Relaxed structures from a DFT study of interstitial C near the interface of SiO2 on Si3N4

They can include metastable forms and reference structures, such as a clean host or a free molecule. Learned potentials proposed many of the starting structures, and made any amorphous part.

A periodic cell (CH11N81O75Si97, charge +2), relaxed in r2SCAN:
265
Lattice="11.3 0 0 0 11.3 0 0.0291 0.0511 25.4063" pbc="T T T"
O 8.355 9.053 0.049
O 6.032 9.959 0.13
O 8.713 6.152 0.241
Si 6.861 8.568 0.267
O 10.556 10.627 0.289
N 1.709 6.421 0.377
N 10.61 7.897 0.383
Si 3.133 9.619 0.352
Si 9.608 2.242 0.721
C 10.902 4.562 0.689
O 5.066 5.746 0.73
N 1.588 9.206 0.878
Si 6.252 4.653 1.017
Si 1.245 2.066 1.101
N 3.918 7.981 1.069
N 3.72 11.04 1.107
O 11.068 3.043 1.202
N 8.269 3.074 1.305
Si 3.595 3.894 1.263
Si 9.787 6.727 1.299
Si 5.452 10.842 1.304
N 6.288 0.928 1.621
N 5.166 3.402 1.629
O 2.608 2.655 1.709
N 9.284 0.868 1.804
N 10.758 5.246 1.763
Si 2.526 6.712 1.837
N 6.572 7.897 1.842
Si 10.655 11.142 1.854
Si 7.769 1.539 2.091
N 0.701 0.919 2.19
N 2.962 5.103 2.301
N 7.133 5.222 2.424
Si 5.032 8.344 2.501
Si 1.259 9.224 2.59
Si 5.52 2.085 2.706
N 10.946 9.787 2.847
N 5.156 9.993 2.823
Si 8.034 3.84 2.863
N 9.106 7.145 2.853
H 10.201 9.103 2.935
Si 3.721 10.986 2.918
Si 7.361 6.866 2.982
N 1.602 7.589 3.035
N 7.072 2.474 3.419
Si 10.965 4.586 3.457
N 2.329 10.212 3.514
N 4.299 1.23 3.609
N 0.939 3.48 3.649
H 3.77 6.683 3.73
Si 0.737 1.729 3.847
N 9.502 3.789 3.775
Si 2.459 4.31 3.758
N 4.41 7.464 3.821
H 9.759 1.909 4.121
N 10.496 1.297 4.438
N 11.19 6.047 4.419
Si 9.668 6.753 4.482
N 6.852 7.367 4.599
N 2.461 5.682 4.705
Si 1.403 6.931 4.677
N 1.973 1.166 4.902
N 3.469 3.54 4.917
Si 3.544 1.879 5.101
N 8.481 5.567 5.061
Si 1.892 10.732 5.128
H 7.445 2.446 5.24
Si 5.3 7.201 5.269
Si 9.048 4.036 5.496
N 0.331 10.414 5.668
Si 10.296 0.319 5.785
N 9.326 7.776 5.825
Si 7.843 6.841 5.939
N 8.092 2.722 5.983
Si 3.328 4.974 5.955
N 4.892 5.649 6.046
N 1.862 7.697 6.183
N 3.105 10.144 6.209
N 8.935 10.681 6.26
H 5.574 10.693 6.373
H 10.805 5.131 6.468
N 5.101 8.29 6.598
N 4.197 1.549 6.662
N 10.165 4.383 6.694
Si 3.373 8.528 6.804
Si 9.332 9.089 6.891
Si 4.313 11.14 6.955
N 10.754 0.865 7.305
N 2.284 5.158 7.343
N 7.039 6.541 7.395
Si 0.366 10.646 7.388
Si 5.821 5.253 7.465
Si 7.492 2.48 7.58
N 6.089 3.534 7.659
Si 1.833 6.786 7.732
N 7.737 9.146 7.736
Si 8.007 10.893 7.757
N 6.817 0.862 7.911
Si 6.371 8.131 7.896
N 10.782 9.284 7.942
N 1.653 0.211 8.131
Si 4.693 2.55 8.099
N 0.598 3.166 8.254
Si 10.268 3.806 8.279
N 3.177 7.677 8.309
Si 0.553 1.502 8.415
N 8.956 2.711 8.511
Si 1.973 4.065 8.632
N 4.237 10.841 8.673
N 3.28 3.086 8.874
N 4.924 5.544 8.865
N 0.584 6.944 8.922
Si 5.682 0.363 9.24
N 8.905 11.165 9.189
Si 0.254 8.602 9.306
Si 2.612 10.966 9.434
Si 4.309 7.019 9.455
N 5.637 8.143 9.479
Si 9.427 1.462 9.607
N 10.229 4.864 9.615
H 5.283 4.991 9.638
N 5.114 1.854 9.705
N 1.71 9.544 9.86
N 11.112 1.272 9.968
N 1.729 4.842 10.155
H 9.41 4.787 10.202
Si 0.261 5.746 10.219
N 6.492 10.637 10.286
Si 3.585 2.299 10.425
N 2.433 0.993 10.658
Si 8.074 11.173 10.686
N 10.915 8.687 10.889
Si 5.879 9.142 10.867
N 8.45 1.577 10.987
N 3.87 6.507 11.039
H 8.803 7.056 11.053
Si 0.663 0.865 11.385
Si 2.941 5.028 11.359
Si 1.188 9.216 11.471
N 3.694 3.486 11.704
N 11.179 6.26 11.844
Si 9.98 7.549 11.782
O 7.056 8.745 11.941
N 4.471 9.194 11.911
N 8.723 10.754 12.236
Si 3.773 7.654 12.329
N 0.967 10.683 12.276
N 2.044 8.016 12.4
Si 9.097 1.171 12.503
N 10.797 1.603 12.592
O 2.239 5.414 12.782
O 5.626 4.766 12.922
Si 1.163 6.617 12.947
Si 7.449 9.948 13.015
N 6.102 11.079 13.028
Si 4.56 3.556 13.252
N 9.633 8.172 13.336
Si 4.618 10.271 13.321
H 10.215 8.979 13.545
O 3.272 11.16 13.523
O 5.441 2.261 13.58
O 8.067 1.635 13.69
N 4.662 7.071 13.759
Si 1.713 10.762 13.811
Si 6.023 5.982 13.92
O 7.471 6.771 13.909
Si 6.526 1.157 13.964
Si 0.133 1.903 14.13
O 1.242 3.068 14.142
O 0.85 6.886 14.524
Si 8.429 7.961 14.538
O 0.902 0.565 14.634
O 3.632 3.761 14.608
O 1.547 9.43 14.676
N 7.581 9.461 14.66
N 4.853 9.567 14.9
O 10.285 2.246 15.193
O 6.195 5.174 15.328
Si 4.524 7.937 15.254
Si 2.271 3.298 15.39
O 6.395 0.546 15.477
Si 1.542 8.029 15.467
Si 6.293 10.205 15.637
O 3.059 7.638 15.855
O 9.129 7.803 15.983
O 2.439 1.884 16.226
O 5.653 7.425 16.33
O 1.53 4.371 16.408
Si 6.345 5.991 16.714
Si 10.245 2.033 16.789
O 10.517 5.814 16.807
O 0.803 8.259 16.877
O 8.746 1.597 17.137
Si 9.317 6.803 17.236
O 6.166 9.973 17.248
O 0.08 0.99 17.252
O 7.842 6.11 17.332
Si 1.687 0.923 17.352
Si 0.228 4.684 17.363
O 1.957 10.599 17.476
O 10.591 3.394 17.558
O 5.485 5.167 17.767
Si 1.185 9.29 18.081
O 4.684 2.831 18.395
Si 7.98 1.815 18.531
O 7.285 3.278 18.622
Si 5.831 10.802 18.602
O 4.375 0.194 18.733
O 6.847 0.722 18.71
O 2.253 1.606 18.717
Si 5.81 3.942 18.748
O 9.685 7.506 18.672
O 11.056 9.741 18.717
O 0.655 5.131 18.848
Si 3.817 1.668 19.116
O 2.042 8.44 19.201
Si 9.978 8.853 19.54
O 9.074 1.503 19.682
O 8.548 9.547 19.822
O 6.012 9.878 19.933
O 3.759 6.545 20.145
O 5.728 4.652 20.202
Si 0.717 4.979 20.445
Si 2.445 7.467 20.441
O 3.894 2.105 20.677
O 1.784 3.795 20.735
O 1.262 6.444 20.925
Si 7.339 9.879 20.855
Si 4.76 5.625 21.044
O 10.644 8.78 21.046
Si 8.971 1.011 21.213
O 10.605 4.56 21.197
O 7.675 0.049 21.497
Si 3.097 3.238 21.494
O 10.261 0.11 21.618
O 2.839 8.409 21.728
O 8.916 2.431 22.01
O 3.932 4.557 21.954
O 5.619 6.62 21.976
O 7.159 8.79 22.059
Si 10.834 9.991 22.124
Si 9.995 3.591 22.37
O 1.108 10.252 22.479
O 2.62 2.471 22.828
Si 6.694 7.443 22.821
O 11.226 2.719 22.95
Si 2.148 9.118 22.978
O 7.97 6.49 23.13
O 10.045 9.496 23.466
Si 1.342 3.005 23.612
O 9.313 4.408 23.608
O 1.404 4.681 23.649
O 1.19 8.066 23.784
O 3.642 6.533 24.042
O 3.229 9.62 24.13
Si 8.255 5.402 24.293
N 6.093 7.719 24.443
Si 2.465 5.501 24.543
H 9.761 1.928 24.727
O 1.363 2.042 24.935
O 6.948 4.638 24.918
Si 9.912 9.351 25.049
O 3.278 4.223 25.138
Si 4.727 7.024 25.149
Si 0.96 7.922 25.368

A periodic cell (CH11N81O75Si97, charge +2), relaxed in r2SCAN:
265
Lattice="11.3 0 0 0 11.3 0 0.0291 0.0511 25.4063" pbc="T T T"
O 8.647 6.187 0.112
O 6.067 10.085 0.067
Si 6.806 8.642 0.175
N 10.539 8.089 0.261
Si 3.198 9.687 0.328
O 10.545 10.735 0.265
N 1.306 6.365 0.494
Si 9.644 2.29 0.692
O 5.032 5.825 0.726
N 4.081 8.252 0.896
N 1.644 9.238 0.913
O 11.092 2.997 0.996
Si 6.191 4.704 1
Si 1.16 2.042 1.072
C 0.024 5.808 1.106
Si 9.731 6.844 1.072
N 3.735 11.121 1.111
N 8.308 3.125 1.295
Si 3.568 3.81 1.288
Si 5.473 10.902 1.287
N 6.317 0.976 1.634
N 5.157 3.409 1.61
O 2.55 2.611 1.683
N 9.295 0.906 1.83
N 6.614 7.963 1.774
Si 10.647 11.17 1.869
Si 7.799 1.598 2.08
N 0.723 0.886 2.221
N 0.349 5.286 2.214
Si 1.919 6.233 2.199
N 3.025 4.991 2.395
N 7.116 5.257 2.376
Si 5.03 8.4 2.399
Si 1.293 9.228 2.62
Si 5.55 2.116 2.716
N 9.165 7.062 2.74
Si 8.06 3.896 2.828
N 10.964 9.782 2.815
N 5.19 10.036 2.806
Si 7.37 6.901 2.896
H 10.231 9.095 2.947
Si 3.747 11.011 2.906
N 1.508 7.582 3.158
N 7.092 2.543 3.411
H 3.941 6.616 3.442
N 2.385 10.18 3.535
N 4.319 1.261 3.62
Si 11.062 4.503 3.669
N 4.417 7.466 3.712
N 0.992 3.36 3.802
N 9.543 3.798 3.755
Si 0.778 1.629 3.868
Si 2.501 4.187 3.866
H 9.789 1.843 4.095
N 10.52 1.246 4.45
Si 9.663 6.718 4.42
N 6.859 7.383 4.534
N 11.175 6.002 4.6
N 2.413 5.622 4.73
Si 1.377 6.904 4.812
N 2.02 1.1 4.942
N 3.523 3.502 5.025
N 8.449 5.551 4.994
Si 3.583 1.832 5.142
H 7.473 2.409 5.208
Si 5.292 7.211 5.182
Si 1.935 10.678 5.154
Si 9.021 4.036 5.488
N 0.359 10.364 5.672
Si 10.314 0.271 5.785
N 9.312 7.766 5.757
Si 7.829 6.837 5.872
N 8.107 2.691 5.963
Si 3.347 4.978 5.987
N 4.905 5.659 6.008
N 1.889 7.669 6.258
N 3.127 10.095 6.25
N 8.948 10.648 6.256
H 5.601 10.64 6.406
H 10.562 5.311 6.584
N 5.118 8.256 6.57
N 4.231 1.492 6.695
N 10.063 4.447 6.741
Si 3.409 8.491 6.842
Si 9.339 9.05 6.864
Si 4.34 11.089 6.985
N 10.767 0.82 7.305
N 7.065 6.515 7.349
N 2.324 5.148 7.382
Si 5.843 5.235 7.423
Si 0.384 10.605 7.393
Si 7.503 2.448 7.561
N 6.098 3.507 7.631
N 7.757 9.111 7.725
Si 1.871 6.762 7.798
Si 8.029 10.857 7.76
N 6.841 0.83 7.916
Si 6.395 8.092 7.872
N 10.788 9.236 7.932
N 1.667 0.185 8.135
Si 4.708 2.523 8.103
N 0.594 3.15 8.213
Si 10.258 3.788 8.285
Si 0.563 1.479 8.4
N 3.221 7.653 8.352
N 8.965 2.672 8.501
Si 1.976 4.03 8.635
N 4.255 10.805 8.703
N 4.968 5.512 8.844
N 3.285 3.05 8.876
N 0.6 6.913 8.954
Si 5.703 0.34 9.249
N 8.932 11.126 9.191
Si 0.248 8.574 9.313
Si 2.621 10.939 9.44
Si 4.361 6.976 9.466
N 5.685 8.102 9.471
Si 9.442 1.431 9.599
N 10.238 4.823 9.64
H 5.33 4.938 9.598
N 5.132 1.834 9.709
N 1.703 9.521 9.859
N 11.13 1.265 9.961
N 1.733 4.797 10.166
H 9.418 4.753 10.225
Si 0.269 5.707 10.24
N 6.518 10.608 10.284
Si 3.598 2.268 10.429
N 2.446 0.964 10.665
Si 8.099 11.141 10.686
N 10.913 8.659 10.897
Si 5.905 9.112 10.856
N 8.466 1.548 10.979
N 3.897 6.466 11.041
H 8.81 7.015 11.069
Si 0.675 0.846 11.379
Si 2.955 4.995 11.361
Si 1.188 9.192 11.47
N 3.701 3.454 11.71
Si 9.984 7.518 11.795
N 11.188 6.231 11.86
O 7.074 8.723 11.943
N 4.489 9.166 11.894
N 8.739 10.733 12.244
Si 3.786 7.629 12.319
N 0.966 10.661 12.272
N 2.057 7.992 12.39
Si 9.108 1.153 12.499
N 10.809 1.588 12.585
O 2.256 5.393 12.782
O 5.625 4.742 12.936
Si 1.179 6.595 12.949
Si 7.458 9.931 13.014
N 6.112 11.062 13.017
Si 4.558 3.532 13.262
N 9.634 8.144 13.347
Si 4.627 10.252 13.3
O 3.28 11.141 13.497
O 5.439 2.239 13.587
H 10.216 8.95 13.556
O 8.071 1.624 13.677
N 4.664 7.054 13.758
Si 1.723 10.749 13.8
Si 6.018 5.96 13.929
O 7.469 6.746 13.919
Si 6.533 1.14 13.955
Si 0.139 1.893 14.125
O 1.229 3.077 14.158
O 0.867 6.869 14.524
Si 8.42 7.942 14.542
O 0.925 0.561 14.623
O 3.628 3.739 14.618
O 1.558 9.419 14.669
N 7.577 9.444 14.661
N 4.851 9.558 14.884
O 10.278 2.221 15.178
Si 4.527 7.932 15.245
O 6.178 5.161 15.344
Si 2.261 3.299 15.403
O 6.402 0.532 15.468
Si 1.553 8.018 15.462
Si 6.285 10.194 15.633
O 3.069 7.632 15.86
O 9.11 7.792 15.993
O 2.41 1.887 16.245
O 5.667 7.435 16.317
O 1.535 4.383 16.424
Si 6.33 5.994 16.719
Si 10.222 2.03 16.776
O 10.502 5.801 16.793
O 0.801 8.247 16.865
O 8.705 1.642 17.109
O 0.04 0.972 17.246
Si 9.302 6.784 17.235
O 6.127 9.981 17.246
O 7.827 6.09 17.341
Si 1.648 0.92 17.358
Si 0.219 4.684 17.363
O 10.596 3.383 17.545
O 1.933 10.599 17.472
O 5.435 5.213 17.778
Si 1.149 9.292 18.064
O 4.611 2.859 18.377
Si 7.924 1.858 18.495
O 7.212 3.31 18.591
Si 5.796 10.823 18.593
O 4.342 0.219 18.737
O 6.812 0.746 18.68
O 2.2 1.601 18.731
Si 5.738 3.967 18.739
O 9.678 7.482 18.672
O 11.006 9.744 18.661
O 0.604 5.142 18.859
Si 3.768 1.688 19.116
O 1.974 8.456 19.216
Si 9.947 8.854 19.503
O 9.015 1.578 19.653
O 8.51 9.537 19.763
O 5.984 9.907 19.928
O 3.671 6.536 20.106
O 5.642 4.651 20.207
Si 2.382 7.476 20.445
Si 0.665 4.989 20.455
O 3.855 2.145 20.673
O 1.734 3.807 20.738
Si 7.328 9.871 20.826
O 1.2 6.455 20.949
Si 4.676 5.646 21.026
O 10.621 8.816 21.007
Si 8.952 1.039 21.166
O 10.574 4.55 21.233
O 10.295 0.178 21.469
Si 3.049 3.267 21.497
O 7.697 11.333 21.472
O 2.818 8.404 21.73
O 5.492 6.676 21.948
O 8.879 2.432 22.011
O 3.851 4.604 21.974
O 7.161 8.756 22.005
Si 10.838 10.07 22.03
Si 9.976 3.564 22.397
O 1.11 10.284 22.4
O 2.599 2.505 22.836
Si 6.635 7.431 22.773
O 11.193 2.654 22.958
O 7.854 6.378 23.013
Si 2.155 9.187 22.956
O 10.024 9.678 23.382
Si 1.298 2.895 23.657
O 9.326 4.393 23.655
O 1.25 4.599 23.807
O 1.229 8.129 23.816
O 3.191 9.762 24.09
Si 8.168 5.359 24.226
O 3.408 6.616 24.22
N 6.04 7.745 24.37
Si 2.345 5.459 24.597
H 9.574 1.885 24.719
O 1.429 1.873 24.913
O 6.878 4.622 24.897
Si 9.845 9.534 24.955
O 3.227 4.26 25.193
Si 4.665 7.122 25.175
O 8.33 9.158 25.284
Si 0.909 8.114 25.376

A periodic cell (CH11N81O75Si97, charge +2), relaxed in r2SCAN:
265
Lattice="11.3 0 0 0 11.3 0 0.0291 0.0511 25.4063" pbc="T T T"
O 6.245 10.191 0.153
N 1.71 6.461 0.337
Si 6.831 8.683 0.284
Si 3.154 9.766 0.312
O 10.451 10.634 0.278
N 10.656 7.889 0.423
O 8.758 6.127 0.595
Si 9.561 2.359 0.655
N 4.135 8.428 0.849
O 11.051 2.98 0.853
N 1.609 9.284 0.858
Si 1.103 2.02 1.005
O 4.838 6.029 0.96
N 3.702 11.19 1.09
N 8.254 3.196 1.312
Si 5.932 4.899 1.305
Si 5.437 10.973 1.281
Si 3.376 3.842 1.367
Si 9.948 6.744 1.523
N 6.182 1.119 1.597
N 9.193 0.94 1.741
O 2.485 2.531 1.661
Si 10.544 11.171 1.842
N 4.968 3.575 1.865
N 6.598 8.028 1.877
Si 7.701 1.663 2.042
N 11.096 5.55 2.015
Si 1.436 6.153 1.966
N 0.597 0.92 2.181
N 2.591 4.968 2.352
Si 4.984 8.476 2.406
N 7.01 5.342 2.573
Si 1.231 9.222 2.559
Si 5.449 2.182 2.775
Si 7.965 3.942 2.849
N 10.907 9.819 2.818
N 5.154 10.12 2.808
Si 3.688 11.056 2.889
Si 7.352 7.006 3.031
N 9.105 7.196 3.012
H 10.187 9.137 3.027
N 1.399 7.57 3.073
N 7.027 2.57 3.418
Si 10.908 4.653 3.479
H 3.59 6.934 3.491
N 2.317 10.205 3.496
N 4.238 1.287 3.655
N 4.373 7.53 3.719
Si 0.636 1.714 3.812
N 0.794 3.449 3.755
N 9.419 3.889 3.77
Si 2.3 4.269 3.883
H 9.647 1.889 4.114
N 10.384 1.268 4.412
Si 9.628 6.756 4.63
N 2.383 5.707 4.743
N 11.124 6.015 4.671
Si 1.301 6.952 4.736
N 6.792 7.416 4.661
N 1.883 1.158 4.892
N 3.355 3.543 5.015
Si 3.449 1.879 5.124
Si 1.834 10.729 5.088
H 7.362 2.462 5.24
N 8.416 5.582 5.22
Si 5.192 7.224 5.198
Si 8.982 4.02 5.49
N 0.27 10.405 5.66
Si 10.228 0.31 5.77
N 9.236 7.796 5.935
N 8.022 2.709 5.986
Si 3.259 5.008 5.979
N 4.824 5.681 6.043
Si 7.749 6.88 6.009
N 1.794 7.726 6.229
N 3.026 10.161 6.223
N 8.874 10.695 6.301
H 10.868 4.943 6.375
H 5.514 10.678 6.389
N 5.003 8.283 6.598
N 4.129 1.542 6.681
N 10.17 4.263 6.66
Si 3.287 8.552 6.817
Si 9.256 9.112 6.96
Si 4.25 11.14 6.957
N 10.716 0.879 7.283
N 2.219 5.183 7.379
Si 0.326 10.652 7.37
Si 5.744 5.281 7.469
N 6.946 6.574 7.461
Si 7.42 2.498 7.58
N 6.018 3.555 7.659
Si 1.765 6.806 7.755
N 7.645 9.185 7.784
Si 7.932 10.922 7.772
N 6.746 0.882 7.924
Si 6.282 8.157 7.915
N 10.726 9.321 7.982
Si 4.629 2.554 8.091
N 1.592 0.212 8.152
N 0.534 3.171 8.302
Si 10.2 3.808 8.281
N 3.111 7.702 8.341
Si 0.489 1.497 8.421
N 8.879 2.728 8.536
Si 1.92 4.08 8.651
N 4.183 10.841 8.682
N 3.217 3.089 8.876
N 4.834 5.55 8.868
N 0.53 6.964 8.955
Si 5.62 0.372 9.248
N 8.834 11.201 9.206
Si 0.209 8.623 9.326
Si 2.57 10.975 9.438
Si 4.244 7.025 9.474
N 5.557 8.162 9.499
Si 9.358 1.492 9.64
N 10.173 4.878 9.609
H 5.185 4.981 9.632
N 5.056 1.864 9.704
N 1.68 9.547 9.876
N 11.054 1.273 9.981
N 1.67 4.837 10.182
H 9.321 4.871 10.153
Si 0.208 5.751 10.231
N 6.427 10.657 10.312
Si 3.536 2.307 10.422
N 2.385 0.999 10.667
Si 8.011 11.188 10.704
N 10.891 8.704 10.915
Si 5.823 9.153 10.881
N 8.401 1.588 11.036
N 3.819 6.5 11.056
H 8.774 7.082 11.055
Si 0.635 0.853 11.39
Si 2.894 5.022 11.377
Si 1.171 9.209 11.491
N 3.681 3.493 11.693
Si 9.951 7.562 11.79
N 11.134 6.262 11.858
O 7.01 8.735 11.939
N 4.426 9.194 11.94
N 8.688 10.735 12.232
Si 3.747 7.642 12.345
N 0.966 10.676 12.296
N 2.013 8 12.416
Si 9.077 1.141 12.529
N 10.772 1.571 12.605
O 2.191 5.396 12.803
O 5.665 4.762 12.858
Si 1.123 6.608 12.961
Si 7.425 9.921 13.019
N 6.083 11.053 13.062
Si 4.609 3.546 13.2
N 9.626 8.19 13.342
Si 4.591 10.257 13.352
O 5.496 2.256 13.534
H 10.188 9.014 13.532
O 3.256 11.164 13.572
N 4.67 7.04 13.746
O 8.089 1.573 13.762
Si 1.699 10.739 13.84
Si 6.045 5.965 13.878
O 7.487 6.766 13.889
Si 6.527 1.128 13.992
O 1.396 2.895 13.995
Si 0.165 1.866 14.116
O 0.822 6.877 14.54
Si 8.434 7.95 14.542
O 3.706 3.739 14.57
O 0.828 0.491 14.677
O 1.58 9.397 14.696
N 7.574 9.438 14.665
N 4.838 9.526 14.917
O 10.425 2.382 15.218
Si 2.342 3.213 15.287
O 6.234 5.131 15.269
Si 4.534 7.886 15.252
O 6.363 0.516 15.505
Si 1.557 7.995 15.48
Si 6.283 10.165 15.639
O 3.071 7.567 15.845
O 9.153 7.771 15.977
O 2.496 1.837 16.194
O 1.53 4.306 16.206
O 5.674 7.362 16.31
Si 6.384 5.929 16.664
Si 10.342 2.068 16.799
O 10.573 5.775 16.782
O 0.853 8.226 16.908
O 8.826 1.612 17.046
Si 9.355 6.746 17.205
O 6.189 9.878 17.241
O 0.148 1 17.273
Si 0.337 4.661 17.261
O 7.886 6.038 17.282
Si 1.758 0.901 17.352
O 2 10.575 17.482
O 10.7 3.398 17.629
O 5.538 5.082 17.707
Si 1.265 9.254 18.105
Si 8.037 1.734 18.437
O 4.776 2.772 18.385
O 6.916 0.634 18.617
O 7.368 3.2 18.591
O 1.031 5.129 18.639
O 9.727 7.425 18.649
Si 5.888 10.715 18.594
O 4.444 0.121 18.732
O 2.357 1.576 18.711
Si 5.903 3.889 18.712
O 11.136 9.659 18.774
Si 3.924 1.607 19.116
O 2.188 8.432 19.194
Si 10.035 8.749 19.543
O 9.153 1.354 19.552
O 8.609 9.469 19.808
O 6.079 9.799 19.93
O 5.885 4.649 20.142
Si 1.076 4.921 20.222
O 3.955 6.569 20.16
Si 2.619 7.47 20.436
O 2.132 3.772 20.622
O 4.096 2.017 20.68
O 10.928 4.328 20.792
O 1.451 6.379 20.828
Si 7.406 9.791 20.853
Si 4.958 5.625 21.033
Si 9.06 0.845 21.072
O 10.659 8.6 21.055
O 7.721 11.3 21.435
Si 3.377 3.206 21.495
O 10.312 11.234 21.487
O 2.95 8.391 21.742
O 9.196 2.31 21.82
Si 10.472 3.268 21.89
O 4.179 4.536 21.954
O 5.84 6.573 21.978
O 7.294 8.739 22.091
Si 10.886 9.848 22.093
O 1.152 10.198 22.326
O 0.317 2.516 22.669
O 2.925 2.492 22.86
Si 6.781 7.444 22.927
Si 2.215 9.155 22.951
O 9.786 4.365 23.09
O 8.029 6.464 23.4
O 10.137 9.438 23.467
Si 1.584 2.896 23.608
O 1.467 4.571 23.705
O 1.264 8.114 23.776
O 3.656 6.549 24.049
O 3.206 9.812 24.067
C 9.303 4.255 24.184
N 6.079 7.777 24.467
Si 2.502 5.506 24.586
H 9.406 1.953 24.656
Si 8.027 5.574 24.747
O 1.477 1.871 24.851
Si 9.918 9.301 25.056
O 3.324 4.253 25.22
O 6.678 4.85 25.204
Si 4.634 7.207 25.2
O 8.388 8.956 25.321
Si 1.02 7.997 25.366
